DFT results

Compound, Space group, System, Functional, Remark, Spin moment at the Sm site [μ_B], expt.
alpha-samarium, R-3m, -, B3LYP, 4f moments left out, 0.00, "ordered moment = 0.1 μB (rhombohedral, for Sm)"
rocksalt samarium monotelluride, Fm-3m, 4f electrons not frozen in the core, HSEsol, -, 5.92, -